Computed values

When Cd_{C} in 3C-SiC (F-43m) (q = +1, S = 3/2, without phonon–carrier scattering, n_def = 1×10²⁰ cm⁻³) is calculated with PBEsol (partly with r²SCAN force constants) + T-matrix and Boltzmann transport (remark: the same calculation in r2SCAN missed its lab check on dopants that give free carriers; the defect's scattering is probably a little low; leaves out scattering by the defect's spin or reorientation; may not be converged in the phonon mesh; from a small supercell, whose images affect the defect strongly), the phonon thermal conductivity kph at room temperature for a Casimir length of 20 nm is 28.0 W/m-K, the phonon thermal conductivity kph at room temperature for a Casimir length of 100 nm is 60.4 W/m-K and the phonon thermal conductivity kph at room temperature for a Casimir length of 1000 nm is 103 W/m-K. When gaseous MoO(OEt)⁺ (cation of: ethoxooxomolybdenum) is calculated with ωB97M-V//ωB97X-D3(BJ), the multiplicity of the electronic ground state is 3. We ran scalar-relativistic MP2 on a neutral O atom interacting with a neutral I atom in vacuum (lowest-energy state found, zero impact parameter, as a function of c.m. collision energy) (remark: not checked against measurements) and found that its minimum interatomic separation R_min in a collision at 1 eV is 1.496 angstrom, its minimum interatomic separation R_min in a collision at 3 eV is 1.438 angstrom, its minimum interatomic separation R_min in a collision at 10 eV is 1.317 angstrom, its minimum interatomic separation R_min in a collision at 30 eV is 1.154 angstrom, its minimum interatomic separation R_min in a collision at 100 eV is 0.931 angstrom and its minimum interatomic separation R_min in a collision at 300 eV is 0.695 angstrom. When a neutral Br atom interacting with a neutral Cs atom in vacuum (putative electronic ground state) is calculated with scalar-relativistic r²SCAN, the HOMO level at 0.3 Å separation is -4.24 eV, the HOMO level at 0.35 Å separation is -3.16 eV, the HOMO level at 0.4 Å separation is -3.63 eV, the HOMO level at 0.45 Å separation is -3.09 eV, the HOMO level at 0.5 Å separation is -3.93 eV and the HOMO level at 0.6 Å separation is -3.17 eV. We ran HSE06 on V_{P}-V_{Ga} in zinc-blende GaP (charge -1, spin 1/2, about Cs symmetry, nucleus: Ga with 4 P at 2.36 to 2.38 Å, 3.75 Å from the atom with the most spin, mean of 2 alike) (remark: this charge is never the stable one; the isotropic part lacks core polarization) and found that its A_iso(⁶⁹Ga) is 44.6 MHz and its ⁶⁹Ga anisotropic hyperfine parameter b (A∥ = a + 2b) is 2.77 MHz. When MgCu2-type Al2Ca is calculated with TASK (remark: not checked against measurements), the ρ₀λ product (constant mean free path approximation) is 12.3 ×10⁻¹⁶ Ω m². When the reaction N-H* + Ir(acac)3 → N-Ir(acac)2* + Hacac (first ligand exchange) on β-Si3N4(0001) with mixed NH2 (6.0 per nm²) and NH (6.0 per nm²) termination (1.50 nm² simulation cell) is calculated with r²SCAN+rVV10 (remark: this method missed its lab check on barriers), the activation energy with respect to the adsorbed reactant is 1.84 eV, the barrier for the back reaction out of an intermediate is 1.46 eV and the overall kinetic barrier for reaction and desorption (largest cumulative climb between any state and a later one) is 1.96 eV. We ran ωB97M-V//ωB97X-D3(BJ) on the gas-phase dissociation AsCl2(SMe)⁻ → AsCl2 + SMe⁻ (remark: not checked against measurements) and found that its fragmentation energy at 0 K is 2.27 eV. We ran RPBE//rev-vdW-DF2 on SiF2I(a) → SiFI(a) + F(a) on the (110) face of CsCl-prototype RuSi terminated by both Ru and Si and found that its activation energy (Ea) relative to the adsorbed reactant state is 1.25 eV. When the O atom (of those within 4 Å) whose 1s level changes most at an O vacancy holding two H (charge 0) in amorphous In-Ga-Zn oxide (In:Ga:Zn = 4:2:3) is calculated with LAK ΔSCF on r²SCAN geometries (remark: not checked against measurements; a learned potential made the glass), the O 1s core-level shift (CLS) averaged over 5 sites and referenced to the mean O binding energy in the defect-free film is -0.44 eV, the Eb(O 1s, lowest of 5 sites) − Eb(O 1s, defect-free film mean) is -0.73 eV, the highest O 1s core-level shift among 5 sites, relative to the mean O 1s binding energy of the defect-free film is 0.06 eV and the 1σ spread of the O 1s core-level binding-energy shift over 5 sites is 0.35 eV. When a surface Si atom (bonded to 4 Ti and 2 Si, and to Si of the adsorbate; level with the adsorbate-free surface's top heavy atom) beside reacted Si2H6 (split into 2 × SiH3 (on Si and Ti)) on clean (001)-oriented C54 TiSi2 surface (surface coverage 0.64 nm⁻²) is calculated with PBEsol ΔSCF on r²SCAN+rVV10 geometries (remark: its lab check passed, but had no case like this; the thin slab distorts; the surface is metastable, as it has a lower form; other products may be lower), the Fermi-referenced Si 2p3/2 XPS binding energy calibrated to a single measured peak is 99.39 eV and the Si 2p3/2 chemical shift referenced to the substrate's own Si 2p3/2 line is 0.23 eV. When the recoil ejection of O from the surface of α-cristobalite SiO2(101) at a coverage of 4.9 F/nm² (kick 25° from the outward normal at a random open azimuth to the O atom, which has 2 O-Si bonds to the surface and lies 1.42 Å below the highest atom, 1.63 nm² cell at 0 K) is calculated with r²SCAN molecular dynamics (remark: not checked against measurements; from the kinematics of one elastic head-on hit from behind, so not a sputtering threshold), the binary-collision lower limit on the He ion energy needed for the threshold recoil is 21.1 eV, the binary-collision lower limit on the Ne ion energy needed for the threshold recoil is 13.7 eV, the binary-collision lower limit on the Ar ion energy needed for the threshold recoil is 16.5 eV, the binary-collision lower limit on the Kr ion energy needed for the threshold recoil is 25.1 eV, the binary-collision lower limit on the Xe ion energy needed for the threshold recoil is 34.9 eV and the threshold incident electron energy Eth for knock-on ejection is 90.5 keV. When SrNi2Ge (P63/mmc) (structure optimized with r2SCAN) is calculated with r2SCAN, the specific Sharvin conductance, (0001) plane is 0.195 ×10¹⁵ S/m², the specific Sharvin conductance, (10-10) plane is 0.875 ×10¹⁵ S/m², the specific Sharvin conductance, (11-20) plane is 0.862 ×10¹⁵ S/m² and the specific Sharvin conductance, (10-11) plane is 0.831 ×10¹⁵ S/m². We ran ωB97M-V/SMD//B3LYP-D4 on the intermediate in the aqueous oxidation of the Si-C bond of Si(OSiH3)3-CH3 (a cluster model of a low-k organosilicate) by H2O2 with F⁻ (3 further explicit waters, etchant at 1 mol/L, its parts already together, multistep oxidation; at this point: adduct) and found that its Wiberg index of the scissile Si–C bond to the leaving group is 0.80, its IAO net charge q(Si) of the central atom is 1.74 e and its partial charge on the leaving carbon from intrinsic atomic orbital analysis is -0.90 e. When NH3-induced splitting of MoO2(OH)-OMoO2OH (MoO3 model cluster) at its Mo–O bond under aqueous conditions (explicit solvation by 3 further H2O, 1 mol dm⁻³ etchant, mechanism in which the metal first coordinates the new ligand) is calculated with PBE0-D3(BJ)/SMD//B3LYP-D4 (remark: this method missed its lab check; the metal has fewer neighbors than in many solids, so may react far more easily than its film; the metal may hold too few waters; ωB97M-V's barriers on metals are below measured ones; forms with a further bridge, which can be much lower, were left out), the activation free energy at 25 °C (largest rise from the reactants or any earlier minimum) is 76.0 kJ/mol and the log10 of the pseudo-first-order Eyring rate constant per bond in s⁻¹ at 25 °C and 1 mol/L etchant is -0.5. We ran LAK ΔSCF on r²SCAN geometries on an In atom (neighbours O at 2.06, 2.09, 2.28, 2.37 and 2.39 Å; H at 1.91 Å; nearest metal Zn at 3.15 Å; 1.91 Å from the defect) at an O vacancy holding one H (charge +1; as H on metal; the missing O was bonded to 2 In and 1 Zn; nearest metals In at 2.1 Å, In at 2.1 Å, Zn at 2.7 Å, Zn at 3.6 Å and Zn at 3.6 Å) in low-density amorphous InGaZnO4 (5.53 g/cm³) (remark: not checked against measurements; a learned potential made the glass; without the cell's charged background, about 0.2 eV higher per unit of positive charge) and found that its In 3d chemical shift in binding energy, referenced to the average of all In sites in the defect-free film is 0.20 eV.